Computed values

According to r2SCAN+rVV10, Na4P2Se6 in C2/m has a mean electron effective mass of 0.58 m_e.